DFT results

* rhombohedral Zn2Ni3SbO8 (R-3m, no. 166): r2SCAN+U net magnetic moment 0.00 μB per atom
* monoclinic Ga4GeSe7 (Pc, no. 7): r2SCAN+rVV10 nearest neighbours (Ga–Se) 2.34 Å, nearest neighbours (Ge–Se) 2.58 Å